## trigonal W3SiN6 [#164]
r2SCAN results
calculated band gap: 0.00 eV

## tetragonal SrCaCo4P4 (strontium calcium cobalt phosphide) [#123]
r2SCAN results
formation energy: -0.85 eV per atom

## hexagonal Re6MnB3 (rhenium manganese boride) [#186], double counting: fixed, kelvin: 600
PBEsol+DMFT at 600 K with a fixed double counting, paramagnetic results
paramagnet's gap by DMFT: 0.0 eV
mass enhancement by DMFT: 1.60
electronic heat capacity coefficient γ by DMFT, per formula unit: 25.1 mJ/(mol K²)
lasting local moment by DMFT: 1.30 μB
instantaneous local moment by DMFT: 2.33 μB

## hexagonal Ti2AuZnSb3 (titanium gold zinc antimonide) [#186]
r2SCAN+rVV10 results
volume: 21.8 Å³ per atom

## cubic CsK2As (cesium potassium arsenide) [#225]
r2SCAN+rVV10 results
bulk modulus: 18 GPa

## orthorhombic Mg3Ru2In5 intermetallic [#63]
r2SCAN results
magnetic moment: 0.00 μB per atom

## orthorhombic Mg2Pt2H (magnesium platinum hydride) [#64], (221) slab
PBEsol results
surface energy: 1.21 J/m²

## Ba2LaAg2 [Cmmm]
r2SCAN results
formation energy: -0.16 eV per atom